1. single Ag adatom at a square-microfacet (A-type) step on the Re(0001) surface: transition-state theory on RPBE with r2SCAN+rVV10's prefactor (remark: the same calculation in r2SCAN+rVV10 missed its lab check on barriers) hop frequency per pathway along the bottom of the step at 25 °C 7.1e+07 s⁻¹, hop frequency per pathway along the bottom of the step at 100 °C 6.2e+08 s⁻¹, hop frequency per pathway along the bottom of the step at 250 °C 7.2e+09 s⁻¹, hop frequency per pathway along the bottom of the step at 400 °C 2.8e+10 s⁻¹
2. a single Sb adatom at an A step (with a square microfacet) of Pt(111): transition-state theory on PBEsol (remark: the same calculation in r2SCAN+rVV10 missed its lab check on barriers) hop frequency per pathway along the bottom of the step at 25 °C 13 s⁻¹, hop frequency per pathway along the bottom of the step at 100 °C 2400 s⁻¹, hop frequency per pathway along the bottom of the step at 250 °C 970000 s⁻¹, hop frequency per pathway along the bottom of the step at 400 °C 2.7e+07 s⁻¹
3. one adsorbed iron atom at a step with a triangular microfacet (B type) on the (0001) surface of hafnium: transition-state theory on RPBE with PBEsol's prefactor (remark: the same calculation in r2SCAN+rVV10 missed its lab check on barriers; the adatom is metastable, as it's lower once it enters or rearranges the surface; functionals disagree on its spin) hop frequency per pathway along the bottom of the step at 25 °C 6.5e+10 s⁻¹, hop frequency per pathway along the bottom of the step at 100 °C 1.4e+11 s⁻¹
4. single In adatom at a square-microfacet (A-type) step on the Co(0001) surface: transition-state theory on RPBE (remark: the same calculation in r2SCAN+rVV10 missed its lab check on barriers) hop frequency per pathway along the bottom of the step at 25 °C 1.4e+10 s⁻¹, hop frequency per pathway along the bottom of the step at 100 °C 3.4e+10 s⁻¹
5. a single Zr adatom at a close-packed step of Ni(100): transition-state theory on r2SCAN+rVV10 with RPBE's prefactor (remark: this method missed its lab check on barriers; the adatom is metastable, as it's lower once it enters or rearranges the surface) hop frequency per pathway along the bottom of the step at 25 °C 3.6e+07 s⁻¹, hop frequency per pathway along the bottom of the step at 100 °C 3.3e+08 s⁻¹, hop frequency per pathway along the bottom of the step at 250 °C 4.2e+09 s⁻¹, hop frequency per pathway along the bottom of the step at 400 °C 1.7e+10 s⁻¹
6. one adsorbed antimony atom at a step with a triangular microfacet (B type) on the (111) surface of aluminum: transition-state theory on r2SCAN+rVV10 (remark: this method missed its lab check on barriers) hop frequency per pathway along the bottom of the step at 25 °C 1500 s⁻¹, hop frequency per pathway along the bottom of the step at 100 °C 93000 s⁻¹, hop frequency per pathway along the bottom of the step at 250 °C 1e+07 s⁻¹, hop frequency per pathway along the bottom of the step at 400 °C 1.4e+08 s⁻¹
7. a single Zr adatom at a B step (with a triangular microfacet) of Ir(111): transition-state theory on PBEsol with r2SCAN+rVV10's prefactor (remark: the same calculation in r2SCAN+rVV10 missed its lab check on barriers) hop frequency per pathway along the bottom of the step at 25 °C 1000 s⁻¹, hop frequency per pathway along the bottom of the step at 100 °C 73000 s⁻¹, hop frequency per pathway along the bottom of the step at 250 °C 9.6e+06 s⁻¹, hop frequency per pathway along the bottom of the step at 400 °C 1.4e+08 s⁻¹
8. single Mg adatom at a square-microfacet (A-type) step on the Cu(111) surface: transition-state theory on PBEsol with r2SCAN+rVV10's prefactor (remark: the same calculation in r2SCAN+rVV10 missed its lab check on barriers; only a scale, as the barrier is under 3 kT) hop frequency per pathway along the bottom of the step at 400 °C 2.5e+11 s⁻¹
9. single Ti adatom at a square-microfacet (A-type) step on the Ag(111) surface: transition-state theory on PBEsol with r2SCAN+rVV10's prefactor (remark: the same calculation in r2SCAN+rVV10 missed its lab check on barriers; the adatom is metastable, as it's lower once it enters or rearranges the surface) hop frequency per pathway along the bottom of the step at 25 °C 6.3e+06 s⁻¹, hop frequency per pathway along the bottom of the step at 100 °C 8.9e+07 s⁻¹, hop frequency per pathway along the bottom of the step at 250 °C 1.8e+09 s⁻¹, hop frequency per pathway along the bottom of the step at 400 °C 9.7e+09 s⁻¹
10. single Ta adatom at a square-microfacet (A-type) step on the Os(0001) surface: transition-state theory on PBEsol with r2SCAN+rVV10's prefactor (remark: the same calculation in r2SCAN+rVV10 missed its lab check on barriers) hop frequency per pathway along the bottom of the step at 25 °C 7.2e-09 s⁻¹, hop frequency per pathway along the bottom of the step at 100 °C 0.00010 s⁻¹, hop frequency per pathway along the bottom of the step at 250 °C 5.5 s⁻¹, hop frequency per pathway along the bottom of the step at 400 °C 2300 s⁻¹
11. single Cr adatom at a densely packed step edge of W(110): transition-state theory on RPBE with r2SCAN+rVV10's prefactor (remark: the same calculation in r2SCAN+rVV10 missed its lab check on barriers; functionals disagree on its spin) hop frequency per pathway along the bottom of the step at 25 °C 560000 s⁻¹, hop frequency per pathway along the bottom of the step at 100 °C 1.3e+07 s⁻¹, hop frequency per pathway along the bottom of the step at 250 °C 4.3e+08 s⁻¹, hop frequency per pathway along the bottom of the step at 400 °C 3.1e+09 s⁻¹
12. a single Sn adatom at a close-packed step of Nb(110): transition-state theory on RPBE with PBEsol's prefactor (remark: the same calculation in r2SCAN+rVV10 missed its lab check on barriers; the slab's magnetism may be an artefact) hop frequency per pathway along the bottom of the step at 25 °C 2e+06 s⁻¹, hop frequency per pathway along the bottom of the step at 100 °C 3.3e+07 s⁻¹, hop frequency per pathway along the bottom of the step at 250 °C 7.8e+08 s⁻¹, hop frequency per pathway along the bottom of the step at 400 °C 4.5e+09 s⁻¹
13. a single Mo adatom at an A step (with a square microfacet) of Zr(0001): transition-state theory on RPBE with PBEsol's prefactor (remark: the same calculation in r2SCAN+rVV10 missed its lab check on barriers; the slab's magnetism may be an artefact) hop frequency per pathway along the bottom of the step at 25 °C 0.011 s⁻¹, hop frequency per pathway along the bottom of the step at 100 °C 9.1 s⁻¹, hop frequency per pathway along the bottom of the step at 250 °C 20000 s⁻¹, hop frequency per pathway along the bottom of the step at 400 °C 1.4e+06 s⁻¹